When a HfN(001)/Pca2_1-Hf₀.₅Zr₀.₅O₂(001)/HfN(001) capacitor under short-circuit boundary conditions (8 cation planes thick, ordered alloy, rock-salt HfN strained to fit the film, abrupt single-domain model, polarization counted from cubic fluorite, at the interface that the polarization points away from) is calculated with r2SCAN+rVV10 (remark: not checked against measurements; the film became distorted at an interface; the film reconstructed here), the interfacial density of contacts between film Hf and electrode Hf atoms is 15.1 per nm², the min. Hf–Hf contact length, film to electrode is 3.38 Å and the average hafnium–hafnium contact distance between the film and the electrode is 3.64 Å.